Simulation summary

| Crystal | Symmetry | System | Theory | Elastic strain energy [meV atom⁻¹] | τ [GPa] |
|---|---|---|---|---|---|
| trigonal ordered In0.625Ga0.375Se | P3m1 | [0001]–[1-100] shear strain: +3.6% | PET-OMAD-S+D3(BJ) (machine-learned potential) | 1.380 | 0.462 |